DFT results

| crystal | space group | case | theory | remark | result | measured |
|---|---|---|---|---|---|---|
| Hf₂TiVO₈ (hafnium titanium vanadium oxide) | P2/m, No. 10 | neutral vanadium on the Hf site, 24-atom simulation cell, with respect to the elemental phases | DFT (PBEsol) | doubtful | energy of formation 3.32 eV | - |
| cubic ReO3 | Pm-3m | V substituting for Re, 1 in 8 | DFT (PBEsol) | doubtful: it includes the strain energy of another functional's geometry | ΔE_sub -1.47 eV | - |
| intermetallic CoNi₂Cu(110) slab | P4mm, No. 99 | slab thickness = 5.3 Å | DFT (PBE) | - | magnetization M 0.76 Bohr magnetons per atom | - |
| TiHfCN | P4mm, No. 99 | - | r2SCAN meta-GGA | - | E_f -1.57 eV/atom | - |
| ordered Sn₀.₅Si₀.₅C(11-20) slab | P6₃mc, No. 186 | slab thickness = 8.4 Å | DFT (PBE) | - | mean nearest-neighbor separation 1.921 Å; slab thickness d between the centres of the outermost atoms 6.943 Å; shortest nearest-neighbor distance 1.787 Å | - |
| alpha-quartz BeF2 | P3121 | Li substituting for Be, 16.7% Li | WC | - | calculated largest energy gap near the Fermi level 7.435 eV; calculated energy separation between the highest filled and lowest empty states 0.000 eV | - |
| rocksalt AgCl | - | - | r2SCAN meta-GGA | doubtful: it includes the strain energy of another functional's geometry | E_f -0.62 eV/atom | formation enthalpy -127 kJ/mol (298 K) |
| PdPtS₂ (palladium platinum sulfide) | Pmm2, No. 25 | - | r2SCAN meta-GGA | - | calculated energy separation between the highest filled and lowest empty states 0.105 eV | - |